DFT results

interstitial H near the a-ZrO2/a-Al2O3 interface, amorphous Al2O3 layer, 2.7 Å away from interface 1, bonded to 1 oxygen when the charge is +1 and to 1 aluminum when it is -1 by DFT (r2SCAN) (remark: one site in one model; the same calculation in HSE06 missed its lab check) => (+1/-1) charge transition level above the a-ZrO2 VBM 3.37 eV